With r²SCAN, we obtain for an O atom (bonded to 1 In and 2 Ga; 3.00 Å from the defect) at an O vacancy holding two H (charge 0; as two H on metals; the missing O was bonded to 1 Ga and 3 Zn; nearest metals Zn at 1.9 Å, Zn at 2.0 Å, Zn at 2.5 Å, Ga at 3.2 Å and Zn at 3.3 Å) in amorphous phase of In-Ga-Zn-O with 2:1:3 cation stoichiometry (remark: not checked against measurements; a learned potential made the glass; with the core hole its sign may differ) an initial-state O 1s core-level binding energy shift relative to the O average in the defect-free film of -0.11 eV and an initial-state chemical shift of the O 1s XPS binding energy from the same atom's defect-free value of -0.21 eV.

With HSE, we obtain for the N_O–Y_Hf complex in monoclinic hafnium(IV) oxide (space group P21/c) (charge +3, spin 1/2, on the O site with 3 Hf at a mean 2.08 Å, about C1 symmetry, nucleus: Y with 6 O at 2.11 to 2.30 Å and 1 N at 2.95 Å, part of the defect, 2.95 Å from the atom with the most spin) a Voronoi spin population of the atom of -0.001 electrons, a spin-up minus spin-down p occupation in the atom's PAW sphere of -0.001 electrons and a d-orbital spin population in the atom's PAW sphere of -0.001 electrons.

With r2SCAN+rVV10//rev-vdW-DF2, we obtain for the reaction Ru(EtCp)(dmpd)* + O* → Ru(CH3C(CH)CHC(CH2)CH3)(EtCp)* + OH* on Ru(10-15) precovered with 5.9 O per nm² (1.69 nm² cell, dmpd: 2,4-dimethylpentadienyl) (remark: the same calculation in rev-vdW-DF2 missed its lab check on clean surfaces' barriers; the barrier may be far too high, as the path may not begin at the reactant's lowest pose; the layer rearranges into a higher form than its reference, and a lower one may exist; the search may have missed a lower arrangement of the layer; the clean surface's cell may differ in width; it binds differently on the clean surface) a change in transition-state energy from the clean surface, with both energies relative to the gas of 3.71 eV.

With LAK ΔSCF on r2SCAN geometries, we obtain for a Zn atom (neighbours O at 1.84, 1.86 and 1.93 Å; nearest metal Zn at 2.73 Å; 2.46 Å from the defect) at an O vacancy (charge +2; the missing O was bonded to 1 In and 3 Zn; nearest metals Zn at 2.0 Å, Zn at 2.2 Å, Zn at 2.5 Å, In at 2.6 Å and In at 3.3 Å) in amorphous In-Zn oxide (In:Zn = 1:5) (remark: not checked against measurements; a learned potential made the glass; without the cell's charged background, about 0.2 eV higher per unit of positive charge) a ΔBE(Zn 2p) relative to the Zn mean in the defect-free film of 0.94 eV.

Calculations on the first transition state in the aqueous cleavage of the Si-N bond of SiF3-NHCH3 (a cluster model of SiCN) by OH⁻ (3 further explicit waters, etchant at 1 mol/L, associative path; at this point: Si-O forms) with B3LYP-D4/C-PCM yield a Si-N bond distance (bond to the leaving group) of 1.654 Å, an imaginary frequency magnitude of 66 cm^-1, an interatomic distance r(Si-O) for the developing bond of 2.988 Å and a bond angle between the attacking and departing groups of 82 °.

With rev-vdW-DF2, we obtain for the dissociation of Mo(HBr)(NH)Br* into Mo(NH)Br* and HBr* on Mo/N-terminated β-Mo2N(001) (remark: this method missed its lab check; the program warned about an electronic state) an energy barrier for the surface reaction from the adsorbed initial state of 0.64 eV.

With transition-state theory on rev-vdW-DF2//r2SCAN+rVV10, we obtain for the etch step (*Si)2(*SiH)Si• + CH3F(g) → (*Si)2(*SiH)SiF + CH3(g) (the dangling bond taking F from CH3F) on Si(100)-(2×1), with one H on each dimer atom (1.18 nm² cell) (remark: r2SCAN+rVV10 missed its lab check on barriers; semilocal DFT tends to lower or remove radicals' barriers) a log10 reaction rate (s⁻¹ per free site, from gas, 1 Torr, 25 °C) of -3.7, a log10 reaction rate (s⁻¹ per free site, from gas, 1 Torr, 250 °C) of -0.4, a log10 reaction rate (s⁻¹ per free site, from gas, 1 Torr, 600 °C) of 1.6, a log10 of the rate constant in s⁻¹ for passage from the adsorbed state through the TS at 25 °C of 2.6 and a log10 of the rate constant in s⁻¹ for passage from the adsorbed state through the TS at 250 °C of 7.0.

Calculations on the Ca_Ga–V_N complex in gallium mononitride (charge +2, atom: N with 3 Ga at 1.90 Å and 1 Ca at 2.22 Å, 2.2 Å from the defect) with HSE06 ΔSCF on r2SCAN geometries (remark: such values missed their lab check) yield a change in nitrogen 1s binding energy from its perfect-crystal value of -0.25 eV.

With rev-vdW-DF2, we obtain for the reaction chd* → cyclo[CH2CHCHCHCHCH]* + H* on Mo/Si-terminated tetragonal MoSi2(110) (chd: 1,3-cyclohexadiene) (remark: this method missed its lab check; the barrier may be too low, as DFT didn't follow the whole path) an energy barrier for the surface reaction from the adsorbed initial state of 1.02 eV and an E_TS relative to the gas-phase reactant of -0.93 eV.

With ωB97M-V//ωB97X-D3(BJ), we obtain for the reaction IrCl3(g) + SiH2Cl2(g) → Ir(SiHCl2)Cl2(g) + HCl(g) (remark: not checked against measurements; strong spin-orbit coupling is left out) a relative enthalpy of the triplet transition state for step 1 of 2 at 298 K (separated reactants = 0) of -80.5 kJ/mol.

With GGA-PBEsol, we obtain for randomly distributed I_Rh substitutional defects in elemental rhodium (space group Fm-3m) (N_defects/N_sites = 5.8/100) a minimum I–I nearest-neighbor distance of 3.15 Å, a smallest separation between any iodine atom and its nearest rhodium neighbour of 2.54 Å and a minimum Rh–Rh nearest-neighbor distance of 2.60 Å.

With r²SCAN, we obtain for interstitial Zn in HfSiO4 (space group I41/amd) (in the lowest form on its migration path) (remark: not checked against measurements) a lowest eigenvalue of the elastic dipole tensor in charge state 0 (positive for lattice expansion) of 14.7 eV, a median of the three elastic dipole tensor eigenvalues for the defect with charge 0 (positive when the crystal tends to expand) of 18.4 eV and a P_1 in the 0 charge state (elastic dipole principal values ordered P_1 ≥ P_2 ≥ P_3, positive for dilatation of the crystal) of 25.6 eV.

With r2SCAN on HSE06 geometries, we obtain for Co_La in A-type lanthanum sesquioxide (charge +1, spin 5/2, about C3v symmetry, nucleus: La with 7 O at 2.32 to 2.72 Å, 3.35 Å from the atom with the most spin, mean of 3 alike) a Voronoi spin population of the atom of 0.001 electrons.

With r²SCAN, we obtain for a free-standing 3.01 nm thick (11-20) film of Os (space group P63/mmc) (22 atomic layers, 300 K, current along [0001]) (remark: not checked against measurements; magnetic here, unlike the bulk, perhaps spuriously; functionals differ widely on its moments) a ballistic conductance per unit width at E − E_F = -0.2 eV of 40.8 G₀/nm, a ballistic conductance per unit width at E − E_F = -0.1 eV of 37.3 G₀/nm, a ballistic conductance per unit width at E − E_F = +0.1 eV of 36.8 G₀/nm and a ballistic conductance per unit width at E − E_F = +0.2 eV of 36.3 G₀/nm.

Calculations on the band of the bend of NH bonded to three Al (the lower in wavenumber of 2 such; one mode per cell) at the reacting site before the step N-H* + MoO2Cl2 → N-MoO2Cl* + HCl on (10-10) face of AlN whose topmost Al atoms each carry one NH2 and whose topmost N atoms each carry one H (0.9 nm² surface cell) with GGA-PBEsol (remark: not checked against measurements) yield an infrared intensity per cell for polarization perpendicular to the surface of 0.4 km/mol.

Calculations on an O atom (neighbours Zn at 2.08 Å (which has 5 O), In at 2.10 Å (6 O), In at 2.14 Å (6 O), In at 2.30 Å (6 O)) in amorphous phase of In-Ga-Zn-O with 4:1:1 cation stoichiometry (quenched structure 5, no defects) with r2SCAN ΔSCF (remark: not checked against measurements; a learned potential made the glass) yield a ΔBE(O 1s) relative to the O mean in the defect-free film of -0.34 eV.

Calculations on the reactant complex of the gas-phase ligand exchange Cu(acac)2 + Al(C2H5)3 → Cu(C2H5)(acac) + Al(C2H5)2(acac) (doublet; acac: acetylacetonate) with r2SCAN-D4//ωB97X-D3(BJ) (remark: not checked against measurements) yield a H(298 K) − ΣH(free reactants, 298 K) of -95.5 kJ/mol.

Calculations on the elementary step C2H5* + * → CH3* + CH2* on Al-terminated NiAl(100) with rev-vdW-DF2 (remark: this method missed its lab check) yield an energy barrier for the surface reaction from the adsorbed initial state of 1.72 eV.

With r2SCAN-D4//ωB97X-D3(BJ), we obtain for the protolysis reaction CH3OH + Si(CH3)2(N(CH3)2)(OCH3) → CH4 + Si(CH3)(N(CH3)2)(OCH3)2 in the gas phase an enthalpy change of the reaction at 298 K of -122.5 kJ/mol.

With a mean-field microkinetic model on r2SCAN+rVV10//rev-vdW-DF2 (worse than guessing on published processes), we obtain for the thermal Ni(dmap)2/O3 ALD process for Ni on Ni(111) (doses: 10 Pa for 2 s then 100 Pa for 10 s, with 5 s purges, dmap: 1-dimethylamino-2-propoxide) (remark: this model missed its lab check; the growth of metal is probably false, as such processes give oxides; the model has no sink for the precursor's carbon, so any that stays limits growth; saturation is unsure, as dense layers rebuild the surface; self-limited growth) a net growth per cycle (GPC) of Ni at 300 °C of 2.7 atoms/nm² and a net growth per cycle (GPC) of Ni at 400 °C of 4.5 atoms/nm².

With rev-vdW-DF2, we obtain for a bilayer of WSiGeN4 (N-Si-N-W-N-Ge-N from the bottom) on WSi2N4 sliding from AbBcBbA BcCaCcB to AbBcBbA CaAbAaC stacking (stacking sequence read from the bottom up, capital letters denote anions, lattice-matched by strain) (remark: not checked against measurements; this method probably binds layers somewhat too strongly) an interlayer binding energy (in AbBcBbA BcCaCcB stacking) of 23.46 meV/Å², a sliding barrier (out of AbBcBbA BcCaCcB stacking) of 12.42 meV per unit cell, a sliding barrier per area (out of AbBcBbA BcCaCcB stacking) of 1.668 meV/Å² and a sliding barrier (out of AbBcBbA CaAbAaC stacking) of 12.39 meV per unit cell.

With r2SCAN+rVV10, we obtain for polar orthorhombic (Pca21) Hf0.5Zr0.5O2 with Ba on 3.12% of the cation sites and compensating vacancies on 1.56% of the O sites ((001) film, ε_xx = ε_yy = 0%, single SQS cell (Zr16Hf15BaO63), lowest unconstrained switching pathway found, 32 f.u. switched) a V_TS per cation of 34.09 Å3 and a computed energy gap (at the transition state) of 4.45 eV.

With rev-vdW-DF2, we obtain for the band of the O-H stretch of OH bonded to two Al (the higher in wavenumber of 2 such; 3 modes per cell) at the reacting site before the step O-H* + SiPh(OMe)3 → O-SiPh(OMe)2* + MeOH on hydroxylated α-Al2O3(0001) surface with 15.3 bridging OH groups per nm² (1.4 nm² surface cell) (remark: not checked against measurements) an infrared intensity per cell for polarization perpendicular to the surface of 30 km/mol.

Calculations on a free-standing (101) slab of tetragonal (P42/nmc) ZrO2 with 5 cation layers (indexed in a 3.6 × 3.6 × 5.2 Å basis, double-sided replacement of oxygen with NH, 4 per side per 45 Å² cell) with r2SCAN+rVV10 (remark: not checked against measurements) yield a magnitude of the in-plane relative cation–anion displacement in the middle of the slab of 0.061 Å and a magnitude of the out-of-plane cation off-centering relative to the anions at the slab center of 0.004 Å.